DFT results

Formula & Space group & System & Theory & Mean radial displacement of the defect's first coordination shell (positive outward) [Å] & Largest displacement of a host atom [Å] \\
\hline
orthorhombic W2Ir5Pt & Amm2, No. 38 & neutral Pt vacancy (VPt), supercell size: 32 atoms & DFT (r2SCAN) & -0.056 & 0.110 \\